{"compound": "a free-standing (001) film of 6 cation layers cut from tetragonal (P42/nmc) HfO2", "system": "indexed on a 3.6 × 3.6 × 5.2 Å cell, with 1 × (3 O replaced by 2 N) on each face per 25 Å² cell", "method": "HSE06 on r²SCAN+rVV10 geometries", "remark": "not checked against measurements; the film left that phase as it relaxed, and what it became depends on the search; the k-mesh can miss a band edge", "average ionization potential of the two surfaces [eV]": 7.65, "electron affinity E_vac − E_C (avg. of both sides) [eV]": 3.09, "calculated energy band gap (counting any surface states) [eV]": 4.6}
{"compound": "free-standing Hf0.5Zr0.5O2 slab (parent phase: monoclinic P21/c, orientation: (110), cation layers: 8)", "system": "Hf and Zr ordered in alternating planes, 1 × (O → NH) per face per 38 Å² surface cell", "method": "HSE06 on r²SCAN+rVV10 geometries", "remark": "not checked against measurements; sensitive to the arrangement of H; the k-mesh can miss a band edge", "ionization potential (IP) at the face with the higher vacuum level [eV]": 6.05, "ionization potential (IP) at the face with the lower vacuum level [eV]": 6.02, "electron affinity (EA) at the higher-vacuum-level face [eV]": 1.30, "electron affinity of the surface with the lower vacuum level [eV]": 1.26, "calculated energy band gap (counting any surface states) [eV]": 4.8}